{"formula": "Ru(0001), with a quarter layer of O in hcp hollows (2×2)", "case": "surface Ru atom (bonded to O and 9 Ru, and to P of the adsorbate; 1.0 Å below the adsorbate-free surface's top heavy atom; one of 2 alike) beside reacted PH3 (split into PH2 (on Ru) and H (on Ru)), coverage 0.99 per nm²", "xc": "r2SCAN+rVV10", "remark": "other products may be lower", "internuclear distance of the ruthenium-oxygen bond [Å]": 2.07, "length of the shortest ruthenium–ruthenium bond [Å]": 2.57, "length of the longest ruthenium–ruthenium bond [Å]": 2.87, "distance from surface Ru to the bonded P atom of the adsorbate [Å]": 2.33}